Calculated properties

Formula & Symmetry & Case & Method & Result & observed \\
\hline
Ca4PtBiO & No. 107 & V_O⁰, 35-atom simulation cell & HSE06 & DOS within ~0.4 eV of EF 0.308 states/eV per atom & - \\
Mn3Si & Fm-3m & - & LDA (VWN) & DOS within ~0.4 eV of EF 1.073 states/eV per atom; spin polarization P close to the Fermi level 51.44 %; maximum atom-resolved spin moment 1.908 μ_B & ordered moment 0.19 μB (DO3, for Mn, A,C site) \\